Simulation summary

r2SCAN predicts that In<sub>3</sub>Ga<sub>3</sub>SbAs<sub>5</sub> (Cm) has a highest Γ-point phonon frequency of the simulation cell of 245.6 cm-1 and a ΔE<sub>mix</sub> vs. R3m InGaSb<sub>2</sub> and R3m InGaAs<sub>2</sub> of -5.489 meV per atom.
Stillinger-Weber (force field) gives Cd4Te3S (P-43m) a highest Γ-point phonon frequency of the simulation cell of 330.5 cm-1 and a ΔE<sub>mix</sub> vs. F-43m CdS and F-43m CdTe of 23.63 meV per atom.
PBEsol gives ordered Mg<sub>0.5</sub>Zn<sub>0.5</sub>S (Cm) a highest Γ-point phonon frequency of the simulation cell of 360.2 cm-1 and a ΔE<sub>mix</sub> vs. P63mc ZnS and P63mc MgS of 9.725 meV per atom.
PET-MAD-S 1.6+D3(BJ) (machine-learned potential) gives CdBrCl (Cm) a highest Γ-point phonon frequency of the simulation cell of 216.2 cm-1 and a ΔE<sub>mix</sub> vs. R-3m CdCl<sub>2</sub> and R-3m CdBr<sub>2</sub> of 3.327 meV per atom.
LDA predicts that hieratite (K<sub>2</sub>SiF<sub>6</sub>) has a highest Γ-point phonon frequency of the simulation cell of 740.4 cm-1.
r2SCAN gives B1 YN a highest Γ-point phonon frequency of the simulation cell of 455.3 cm-1.
PBE gives ordered Al<sub>0.25</sub>Ga<sub>0.75</sub>Sb (P-43m) a highest Γ-point phonon frequency of the simulation cell of 299.1 cm-1 and a ΔE<sub>mix</sub> vs. F-43m GaSb and F-43m AlSb of 3.261 meV per atom.
r2SCAN predicts that SnPbS<sub>2</sub> (P4/mmm) has a highest Γ-point phonon frequency of the simulation cell of 128.9 cm-1.
MACE-MPA-0 (machine-learned potential) gives ordered PbTe<sub>0.5</sub>S<sub>0.5</sub> (P4/mmm) a highest Γ-point phonon frequency of the simulation cell of 96.85 cm-1.
PBEsol gives ordered Hf<sub>0.5</sub>Zr<sub>0.5</sub>O<sub>2</sub> (I4<sub>1</sub>/a) a highest Γ-point phonon frequency of the simulation cell of 694.2 cm-1 and a ΔE<sub>mix</sub> vs. P42/nmc ZrO<sub>2</sub> and P42/nmc HfO<sub>2</sub> of 0.340 meV per atom.
PBE predicts that Li<sub>2</sub>Zn<sub>2</sub>AsP (P-4m2) has a highest Γ-point phonon frequency of the simulation cell of 376.8 cm-1 and a ΔE<sub>mix</sub> vs. F-43m LiZnP and F-43m LiZnAs of 5.321 meV per atom.
optB88-vdW predicts that CdHgTe2 (P-4m2) has a highest Γ-point phonon frequency of the simulation cell of 137.0 cm-1 and a ΔE<sub>mix</sub> vs. F-43m CdTe and F-43m HgTe of 3.936 meV per atom.
PBE+D3(BJ) predicts that brucite H<sub>2</sub>MgO<sub>2</sub> (P-3m1) has a highest Γ-point phonon frequency of the simulation cell of 3749 cm-1.
PBEsol predicts that ordered Mg<sub>0.5</sub>Zn<sub>0.5</sub>O (P4/mmm) has a highest Γ-point phonon frequency of the simulation cell of 494.0 cm-1 and a ΔE<sub>mix</sub> vs. Fm-3m ZnO and Fm-3m MgO of -8.632 meV per atom.
PBE gives CuAu-ordered Al<sub>0.5</sub>Ga<sub>0.5</sub>As (P-4m2) a highest Γ-point phonon frequency of the simulation cell of 358.5 cm-1 and a ΔE<sub>mix</sub> vs. F-43m GaAs and F-43m AlAs of 2.971 meV per atom.
PET-OMat-S (machine-learned potential) gives Pb4Sn2SeSTe4 (Cm) a highest Γ-point phonon frequency of the simulation cell of 160.7 cm-1.